Task: estimate the HSE06 result for the (100) facet of thallium(I) periodate (TlIO$_4$) (#88) (8.8 Å film).
Answer: ionization potential 8.05 eV

Task: estimate the PBEsol result for the (101) surface of Nb4CrSi3 (I4/mcm) (6.6 Å film) (remark: doubtful).
Answer: surface energy 2.62 J/m²

Task: estimate the r2SCAN result for a neutral zinc-site vacancy (8-fold site) in Ca$_2$Zn$_3$Ga$_4$Al (#115) (30-atom cell, from the pure elements).
Answer: defect formation energy 1.43 eV

Q: What does MS2 give for substitutional aluminum on the gallium site in SrMgZnGa$_2$ (#119) (25% Al)?
A: The density of states within about 0.4 eV of the Fermi level is 0.425 states/eV per atom.